{"formula": "Nb5Mn2", "sg": "#139", "case": "cell parameters taken from Ta2Nb5", "xc": "r²SCAN", "density of states within about 0.2 eV of the Fermi level [states/eV per atom]": 1.039, "spin polarisation near the Fermi level [%]": -14.38, "largest spin moment on one atom [μB]": 3.732}
{"formula": "ZnLaCa", "sg": "#107", "case": "ε_[100] = +1.6%, uniaxial", "xc": "HSE06", "density of states within about 0.2 eV of the Fermi level [states/eV per atom]": 0.752, "mean Fermi velocity [10⁵ m/s]": 3.492}
{"formula": "Ag5Sc", "sg": "#12", "xc": "r²SCAN", "density of states within about 0.2 eV of the Fermi level [states/eV per atom]": 0.454, "shear modulus (Hill average) [GPa]": 29.89, "Young's modulus (Hill average) [GPa]": 81.36, "Poisson's ratio (Hill average)": 0.361, "longitudinal speed of sound in a polycrystal [km/s]": 3.896, "transverse speed of sound in a polycrystal [km/s]": 1.818}
{"formula": "HgEu3STe3", "sg": "#160", "case": "under biaxial strain of +1% in the (11-20) plane", "xc": "r²SCAN", "density of states within about 0.2 eV of the Fermi level [states/eV per atom]": 1.718, "spin polarisation near the Fermi level [%]": 96.86, "largest spin moment on one atom [μB]": 6.882, "energy relative to the unstrained cell [meV/atom]": 0.829, "mean in-plane stress, positive in tension [GPa]": 0.468}
{"formula": "Ti2MgHfSb2", "sg": "#107", "case": "cell parameters taken from HfMgTi2Bi2", "xc": "LDA", "remark": "doubtful: the average over energy may be far from the value at the Fermi level itself, and can even change the other way", "density of states within about 0.2 eV of the Fermi level [states/eV per atom]": 0.898}
{"formula": "SbTeO", "sg": "I4/mmm", "xc": "HSE06", "density of states within about 0.2 eV of the Fermi level [states/eV per atom]": 0.089}
{"formula": "InTe2", "sg": "#164", "xc": "GW (G0W0@PBE)", "density of states within about 0.2 eV of the Fermi level [states/eV per atom]": 0.515, "mean Fermi velocity [10⁵ m/s]": 8.521}
{"formula": "Al2NiRu", "sg": "#123", "case": "under biaxial strain of +1% in the (100) plane", "xc": "LAK", "density of states within about 0.2 eV of the Fermi level [states/eV per atom]": 0.193, "mean Fermi velocity [10⁵ m/s]": 7.045}
{"formula": "TiRuRhAl", "sg": "F-43m", "case": "+1.2% biaxial strain in the (110) plane", "xc": "r²SCAN", "density of states within about 0.2 eV of the Fermi level [states/eV per atom]": 0.052, "energy relative to the unstrained cell [meV/atom]": 4.941, "mean in-plane stress, positive in tension [GPa]": 5.001}
{"formula": "HfTi2Ga4", "sg": "Immm", "case": "at 16 GPa", "xc": "r2SCAN+SOC", "density of states within about 0.2 eV of the Fermi level [states/eV per atom]": 0.379}
{"formula": "Ge3Sn6C", "sg": "#160", "xc": "r²SCAN", "density of states within about 0.2 eV of the Fermi level [states/eV per atom]": 0.123}
{"formula": "h-gallium(II) telluride", "xc": "LDA", "density of states within about 0.2 eV of the Fermi level [states/eV per atom]": 0.017}
{"formula": "Al6IrSm", "sg": "#123", "xc": "PBEsol+SOC", "remark": "not the ground state", "density of states within about 0.2 eV of the Fermi level [states/eV per atom]": 1.322, "largest spin moment on one atom [μB]": 5.376, "largest orbital moment on one atom, in size [μB]": 1.878}
{"formula": "AuMgSb", "sg": "#216", "case": "under biaxial strain of +2% in the (001) plane", "xc": "r²SCAN", "density of states within about 0.2 eV of the Fermi level [states/eV per atom]": 0.137, "energy relative to the unstrained cell [meV/atom]": 4.844, "mean in-plane stress, positive in tension [GPa]": 1.657}
{"formula": "HfNb2MoAs4", "sg": "Pmm2", "xc": "LDA", "remark": "doubtful: the average over energy may be far from the value at the Fermi level itself, and can even change the other way", "density of states within about 0.2 eV of the Fermi level [states/eV per atom]": 0.317}
{"formula": "V5MnSi2", "sg": "P-4m2", "xc": "r²SCAN", "density of states within about 0.2 eV of the Fermi level [states/eV per atom]": 0.601}